Q: What does DFT-r2SCAN give for Cu9SbAs2S12 (I-42m) (at 300 K)?
A: The cubic forces at classical thermal displacements percent of harmonic is 24 and the four phonon percent of heat carrying phonons scattering is 15.

Task: estimate the DFT-r2SCAN result for hexagonal Sm3NiAlS7 (P63).
Answer: rms displacement along one axis at 298 K (Sm) 0.090 Å, rms displacement along one axis at 298 K (Ni) 0.093 Å, rms displacement along one axis at 298 K (Al) 0.088 Å and rms displacement along one axis at 298 K (S) 0.090 Å